crystal  space group  functional  remark  electron band mass [m_e]
monoclinic GaCsTe₂  C2  DFT-r2SCAN  -  1.04
ScZn2SbS3O3  P1  DFT-PBEsol  -  1.28
trigonal Zr₃S₂Se₄  P3m1  rVV10  -  0.54
trigonal Cu₂BaTe₂  P3̄m1  DFT-PBEsol  -  0.35
Pb3HgTe4  Pm  DFT (LDA)  -  0.25
rhombohedral AuYTe₂  R3̄m  mBJ  doubtful  0.33
CsKSe  F-43m  DFT-r2SCAN  -  0.35
monoclinic InSiTe₃  C2/m  DFT (LDA)  doubtful  0.46
GaBAl4N6  Cm  vdW-DF3-opt2  -  0.39
Pb5S2Se2Te  R3m  DFT-r2SCAN  doubtful  0.16
KNaMg2Bi2  P4mm  DFT (LDA)  doubtful: the gap is so narrow that the bands may be inverted  0.03
monoclinic GaTlCl₂F₄  C2/m  BLYP  -  0.72
Sr2FeH6  Fm-3m  DFT-r2SCAN  -  1.18
tetragonal ZnCd₂SeTe₂  I4̄m2  LAK  -  0.10
monoclinic Te₄Sb₃AsBr₄  Cm  r2SCAN+D3(BJ)  -  0.46
tetragonal Bi₂Mg₂RbK  P4mm  DFT-PBEsol  -  0.06
trigonal Zn₄Mg₄S₇Se  P3m1  DFT-r2SCAN  -  0.22
tetragonal GaZn₂LiO₄  I4̄2m  DFT-PBEsol  -  0.27
trigonal Bi₂Ca₂Sr  P3̄m1  EV93  doubtful  0.14
BaSrSn2Se4  P2/m  rev-vdW-DF2  -  0.22
rhombohedral CdNa₄N₂  R3̄m  rMS-RPBEl  -  0.22
tetragonal PbScAgO₄  I4̄  WC  doubtful: it relaxed to a cell whose proportions differ from the given one's by over 8%  0.66
HgZn7Te8  P3m1  DFT-r2SCAN  -  0.10
Cs2SrZnBi2  P-4m2  DFT-PBEsol  doubtful: the gap is so narrow that the bands may be inverted  0.07
LiInRuH6  P312  r2SCAN+D3(BJ)-ATM  -  0.58
LiLuS2  I41/amd  DFT-r2SCAN  -  0.36
rhombohedral AuCa₂O₂Br  R3̄m  vdW-DF3-opt2  -  0.56
hexagonal AgRbS  P6₃/mmc  DFT-PBEsol  doubtful: the gap is so narrow that the bands may be inverted  0.07
tetragonal LuBa₂O₃Cl  P4/nmm  WC  -  0.71
Ba5MgS6  C2/m  DFT-PBEsol  doubtful  0.46
triclinic K₂SrSiS₃Se  P1  DFT-PBEsol  -  0.32
rhombohedral NiNaCl₃  R3̄  DFT-PBEsol  doubtful  4.87